* RhCl(PF3)(ads) → RhCl(ads) + PF3(ads) on mixed-terminated (Al/Rh) RhAl(110): harmonic transition-state theory on r2SCAN+rVV10//rev-vdW-DF2 (remark: the same calculation in rev-vdW-DF2 missed its lab check on barriers) log10 k_fwd (s⁻¹) at 200 °C 4.1, log10 k_fwd (s⁻¹) at 300 °C 5.6, log10 k_fwd (s⁻¹) at 400 °C 6.7, log10(k_rev/s⁻¹) at 300 °C, per site at unit coverages 7.6